First-principles data

* clean (0001) surface of ruthenium, band of the Ru-C stretch of C bonded to O and Ru (one mode per cell) at the reacting site after the step Ni(CO)4 → Ni(CO)3* + CO*, cell area 1.0 nm²: GGA-PBEsol (remark: such values missed their lab check in r2SCAN+rVV10; the product may have lower forms) harmonic vibrational wavenumber ν̃ 493 cm^-1
* uncovered β-Ga2O3 (010) surface, ordered monolayer of the thiol C8H18S (R-SH → RS* + H*, R = octyl, H* on a surface anion): rev-vdW-DF2 (remark: not checked against measurements; the uncoated surface has a lower, rebuilt form; a small difference, which magnifies errors) reaction energy per additional molecule as coverage goes from 1.46 to 2.91 nm⁻² (negative if favourable) -2.2 eV, reaction energy per additional molecule as coverage goes from 2.91 to 4.37 nm⁻² (negative if favourable) -1.8 eV
* MFM capacitor at V = 0 (film: Pca21 Hf0.5Zr0.5O2 (001), both electrodes: TaN (111) with Ta termination), 8 cation planes thick, ordered alloy, rock-salt TaN strained to fit the film, abrupt single-domain model, polarization counted from cubic fluorite, with 1/2 O removed and 1/2 F added for each outermost cation at its top interface, polarized away from the top interface: LDA on r²SCAN+rVV10 geometries (remark: not checked against measurements; an electrode reconstructed in the reference capacitor; includes any change in the interface's reconstruction) energy change from the stoichiometric interface (relative to O2 and F2 at 0 K, uncorrected) 0.72 eV per O replaced
* the aqueous oxidation of the Si-H bond of SiH(GeH3)(OH)-H (a cluster model of SiGe) by HO2⁻, 3 further explicit waters, etchant at 1 mol/L, multistep oxidation: PBE0-D3(BJ)/SMD//B3LYP-D4 (remark: this method missed its lab check; the change with temperature is unreliable) base-10 logarithm of the per-bond Eyring rate in s⁻¹ at 80 °C and an etchant concentration of 1 mol L⁻¹ 4.8